Calculations on a Ga atom (bonded to 5 O; to 6 O without the defect; 3.82 Å from the defect) at an O vacancy (charge +2; the missing O was bonded to 1 In and 2 Ga; nearest metals In at 1.9 Å, Ga at 2.0 Å, Ga at 2.1 Å, In at 3.3 Å and In at 3.4 Å) in amorphous In-Ga oxide (In:Ga = 1:2) with r2SCAN meta-GGA (remark: such values missed their lab check; a learned potential made the glass; includes a lasting rearrangement of the glass) yield a ⁷¹Ga C_Q of -20.6 MHz and a quadrupolar asymmetry parameter ηQ of 0.87.
Calculations on trichloro(propyl)silane adsorbed on methylated amorphous SiO2 (a model of SiOCH), with 2.8 Si-CH3 and 1.4 OH per nm² (1.45 nm² cell, gas at 10 Pa) with transition-state theory on optB88-vdW//r2SCAN+rVV10 (remark: not checked against measurements; one patch of a glass that a learned potential made; the slab may have a lower form) yield a log10 of the equilibrium site occupancy (fraction of sites) by the intact molecule at 250 °C, neglecting reactions of -5.6.
With ωB97X-D3(BJ), we obtain for the gas-phase ligand exchange MoO2Br2 + SiH3N(CH3)2 → MoO2(N(CH3)2)Br + SiH3Br a singlet TS entropy relative to isolated reactants (T = 298 K, p = 1 bar) of -199.4 J/(mol K) and a ΔZPE‡ (singlet, relative to separated reactants) of 5.9 kJ mol⁻¹.
With optB88-vdW//rev-vdW-DF2, we obtain for the reaction SiBr* + H* → HBr* + Si* on Si/Ti-terminated C54-TiSi2(131) (axes a < b < c) (remark: the same calculation in rev-vdW-DF2 missed its lab check; a lower minimum lies just before the saddle; the saddle is mainly another motion than the bond's breaking; the top lies below the separated reactants or products) a ΔE‡ from the separately adsorbed reactants of 0.40 eV.